When Pt diffusion via vacancies in TiB₂ in P6/mmm (on the Ti sublattice, in a pair with one Ti vacancy) is calculated with DFT (r2SCAN) (remark: not checked against measurements; may not be converged with the cell's size), the solute–vacancy binding enthalpy at 0 K (positive when the pair is bound) is 0.67 eV.
When Mg diffusion via vacancies in TaB₂ in P6/mmm (on the Ta sublattice, in a pair with one Ta vacancy) is calculated with DFT (r2SCAN) (remark: a structure wasn't relaxed in its final electronic state), the Bader atomic charge of magnesium in the transition-state configuration is 1.70 e, the magnetic moment of Mg at the transition state is 0 μB, the relaxation volume at the saddle point is 3.7 Å3, the nearest magnesium-boron distance at the transition state is 2.38 Å and the nearest magnesium-tantalum distance at the transition state is 3.05 Å.
We ran DFT (PBEsol) on ferroelectric Pca21-phase Hf₀.₅Zr₀.₅O₂ with uncompensated V_O (1.56% of O sites) ((001) epitaxial film, biaxial strain of +2%, alloy modelled by one Hf₁₆Zr₁₆O₆₃ SQS, spatially uniform switching via a tetragonal structure) (remark: not checked against measurements; the tetragonal structure is no minimum here, so the path may pass by others) and found that its end-point energy difference of the switching path (final minus initial) at fixed dopant arrangement is -0.4 meV per formula unit and its Ps = ΔP/2 along the c axis is 48.4 μC/cm².
We ran PBE0-D3(BJ)//ωB97X-D3(BJ) on the gas-phase dissociative ionization e⁻ + PH(NEtMe)2 → PH(NEtMe)⁺ + NEtMe + 2 e⁻ (remark: not checked against measurements) and found that its thermochemical reaction threshold ΔE(0 K) is 9.36 eV.
We ran hybrid DFT (HSE06) on a V_As centre in the near-interface region of Al₂O₃ on cation-terminated In₀.₅Ga₀.₅As(001) (In₀.₅Ga₀.₅As side of interface 1 (upper cation-terminated (001) face, against Al₂O₃), 2.0 Å deep, coordinated by 2 Ga + 2 In) (remark: one site in one model; one charge is only metastable; includes a wider rearrangement of the stack; not converged with the cell's size; this method missed its lab check) and found that its (-1/-3) charge transition level above the VBM of In₀.₅Ga₀.₅As is 1.60 eV, its trap level (-1/-3) below EC of In₀.₅Ga₀.₅As is -1.08 eV, its thermodynamic transition level ε(-1/-3) relative to the valence band maximum of amorphous Al₂O₃ is 3.97 eV, its E_CBM(a-Al₂O₃) − ε(-1/-3) is 1.46 eV, its (-2/-3) charge transition level above the VBM of In₀.₅Ga₀.₅As is 1.27 eV and its trap level (-2/-3) below EC of In₀.₅Ga₀.₅As is -0.75 eV.
When the oxidative addition Ni(CO)₃(g) + SiHCl₃(g) → NiH(SiCl₃)(CO)₃(g) is calculated with PBE0-D3(BJ)//ωB97X-D3(BJ) (remark: the same calculation in ωB97M-V missed its lab check on transition metals' reaction enthalpies; the bond is only partly broken in the product), the molar reaction enthalpy ΔrH at T = 298 K is -29.9 kJ/mol.
We ran r2SCAN + harmonic transition-state theory on P interstitial migration in Mo₃Al in Pm-3n (in 1 bar PH₃ + 1 bar H₂, dilute limit assumed, compound phases excluded) (remark: not checked against measurements) and found that its base-10 logarithm of the permeability in atoms per meter per second at 100 °C is -37.9, its base-10 logarithm of the permeability in atoms per meter per second at 400 °C is -10.7 and its base-10 logarithm of the permeability in atoms per meter per second at 800 °C is 2.0.
We ran DFT (r2SCAN) on the H-decorated V_O near the interface between the (001) face of monoclinic HfO₂ and amorphous SiO₂ (at a depth of 0.2 Å in monoclinic HfO₂ from interface 1) (remark: one site in one model; the defect moves or rebonds away from this site; the passivant doesn't stay bonded at the defect; includes a wider rearrangement of the stack; its depth differs with its charge; not checked against measurements) and found that its binding energy (positive if bound) relative to interstitial H 3.2 Å into the amorphous SiO2 (Fermi level at the VBM of monoclinic HfO2) is -0.16 eV and its binding energy (positive if bound) relative to interstitial H 3.2 Å into the amorphous SiO2 (Fermi level at mid-gap of monoclinic HfO2) is -0.16 eV.
When the band of the antisymmetric Mo-O stretch of O bonded to three Mo (the lower in wavenumber of 2 such; one mode per cell) at the reacting site after the step OH* → O* + H* (earlier: OH is adsorbed alone) on clean Mo(110) (simulation cell of 1.1 nm²) is calculated with rev-vdW-DF2 (remark: the product may have lower forms), the average interatomic distance in the bonds that stretch is 2.059 Å.
When antipolar orthorhombic (Pbca) Hf0.5Zr0.5O2 with Y on 6.25% of the cation sites and P on 6.25% of the cation sites (stress-free, one quasi-random Hf14Zr14Y2P2O64 cell) is calculated with DFT (PBEsol) (remark: not checked against measurements), the relative energy with respect to the ferroelectric Pca2_1 phase is 16.8 meV per formula unit.
When Hf(CH3O)(MeCp)2 adsorbed on Hf/N-terminated HfN(100) is calculated with rev-vdW-DF2 (remark: this method missed its lab check), the formation energy ΔEf with respect to solid hafnium and gaseous CH₄, H₂O and H₂ is 8.88 eV.
We ran DFT (r2SCAN) on an In atom (bonded to 5 O; 3.03 Å from the defect) at interstitial H (charge +1; as a hydroxyl; nearest metals Zn at 2.5 Å, In at 2.8 Å, In at 2.9 Å, In at 2.9 Å and In at 3.0 Å) in amorphous In-Ga-Zn oxide (In:Ga:Zn = 10:1:1) (remark: such values missed their lab check, which had only other elements; a learned potential made the glass; the sign means little, as η is near 1) and found that its ¹¹⁵In C_Q is -190 MHz and its quadrupolar asymmetry is 0.97.
When the band of the O-H stretch of hydrogen-bonded OH bonded to Si (the lower in wavenumber of 2 such; one mode per cell) at the reacting site before the step Sn-O-H* + HfCl4 → Sn-O-HfCl3* + HCl (earlier: SnCl4 binds at O-H and loses Cl as HCl, then H2O replaces the grafted group's Cl with OH, releasing HCl (three times)) on SiO₂(101) (α-cristobalite, 4.9 single silanols/nm²) (simulation cell of 1.6 nm²) is calculated with r2SCAN+rVV10 (remark: such values missed their lab check in r2SCAN+rVV10), the harmonic frequency is 3368 1/cm and the harmonic wavenumber after deuteration (H → D) is 2458 1/cm.
When gaseous AsMe (name: methylarsenic) is calculated with binary-encounter-Bethe (BEB) theory on Hartree-Fock orbitals with an ωB97M-V threshold (remark: this method missed its lab check), the peak total electron-impact ionisation cross-section is 7.42 Å².
We ran r2SCAN+rVV10 on the reaction N2H4 → NHNH2* + H* (dissociative adsorption) on clean Ta(110) (surface supercell of 1.23 nm²) and found that its zero-point energy correction to the activation energy from the adsorbed state is -0.17 eV, its difference in zero-point energy between the transition state and the separated reactants is -0.10 eV, its ZPE contribution to the adsorption energy of the precursor state before reaction is 0.07 eV and its ZPE contribution to the overall reaction energy, from the separated reactants to the product is -0.08 eV.
We ran LAK ΔSCF on r2SCAN geometries on a Zn atom (with a share of the trapped electrons; neighbours O at 1.94, 1.99 and 2.00 Å; nearest metal In at 2.82 Å; 3.69 Å from the defect) at interstitial H (charge -1; as a hydroxyl; nearest metals Ga at 2.5 Å, In at 2.7 Å, In at 2.8 Å, In at 3.0 Å and Ga at 3.0 Å) in In-Ga-Zn oxide (amorphous, 2:3:1 metal atomic ratio) (remark: not checked against measurements; a learned potential made the glass; it may ionize in a larger cell; metals trap two of the electrons, and in HSE06 such forms are almost never as stable as charge +1; without the cell's charged background, about 0.2 eV higher per unit of positive charge) and found that its ΔBE(Zn 2p) relative to the Zn mean in the defect-free film is -0.53 eV.